Computed values

formula & space group & method & result \\
\hline
monoclinic In$_{4}$BiTe$_{2}$ & C2/m, monoclinic & r²SCAN+rVV10 & states at the Fermi level per eV per atom of its element (In 5s) 0.15; states at the Fermi level per eV per atom of its element (In 5p) 0.19; states at the Fermi level per eV per atom of its element (Bi 6s) 0.027; states at the Fermi level per eV per atom of its element (Bi 6p) 0.39; states at the Fermi level per eV per atom of its element (Te 5s) 0.035; states at the Fermi level per eV per atom of its element (Te 5p) 0.19 \\
Y3Cu7Zn2 & R-3m & r2SCAN & permittivity at 633 nm (ε1) -12; permittivity at 633 nm (ε2) 12 \\
TaNbFe & Ima2 & r2SCAN & electrons per atom (filled shells, Ta 5d) 4.0; band centre from the Fermi level (filled shells, Ta 5d) -2.00 eV; electrons per atom (filled shells, Nb 4d) 4.3; band centre from the Fermi level (filled shells, Nb 4d) -2.01 eV; electrons per atom (filled shells, Fe 3d) 6.8; band centre from the Fermi level (filled shells, Fe 3d) -2.39 eV \\
monoclinic K$_{2}$PbUS$_{4}$ & P2/m, monoclinic & r²SCAN+rVV10 & nearest neighbours (U–S) 2.67 Å; nearest neighbours (Pb–S) 2.95 Å; nearest neighbours (K–S) 3.10 Å \\
rhombohedral Cs$_{2}$Rb$_{2}$CdAs$_{2}$ & R-3m, rhombohedral & r²SCAN+rVV10 shifted to the HSE06 gap & refractive index at long wavelengths 2.33; electronic permittivity 5.45; refractive index at 589 nm 3.02; birefringence at long wavelengths 0.503; birefringence at 589 nm 0.936; onset of direct absorption at 1 per μm 2.03 eV \\
monoclinic C$_{2}$HCsN$_{8}$ & Pc, monoclinic & r²SCAN+rVV10 & mean Bader charge (Cs) 0.90 e; mean Bader charge (C) 1.07 e; mean Bader charge (N) -0.45 e; mean Bader charge (H) 0.58 e \\
orthorhombic ScAlGe & Cmcm, orthorhombic & r2SCAN & quadrupole coupling size (Al) 6.75 MHz; highest NQR line (Al) 1.99 MHz; field gradient Vzz (Ge) 4.16 ×10²¹ V/m²; field gradient's asymmetry (Ge) 0.33; quadrupole coupling size (Ge) 19.7 MHz; highest NQR line (Ge) 3.26 MHz \\
monoclinic C$_{15}$H$_{22}$O & P2$_{1}$, monoclinic & r²SCAN+rVV10 & bulk over shear modulus 2.57; longitudinal sound speed 3.91 km/s; transverse sound speed 1.98 km/s; mean sound speed 2.22 km/s; Debye temperature 330 K; minimum lattice thermal conductivity 1.1 W/(m K) \\
orthorhombic CsPaIrO$_{6}$ & Imma, orthorhombic & r2SCAN & sizes of spin moments (with spin-orbit coupling, Ir) 0.87 μB; net spin moment (with spin-orbit coupling) 0.08 μB per formula unit \\
RbLi₂InCl₆ & R-3, No. 148 & HSE06 & calculated band gap 5.4 eV \\
trigonal CaPtRhO$_{6}$ & P-31c, trigonal & r2SCAN & mean spins with what they induce (Pt) 0.66 μB; mean spins with what they induce (Rh) 2.33 μB \\
NiRh2Te4 & Fd-3m & r2SCAN & energy of formation -0.4 eV per atom \\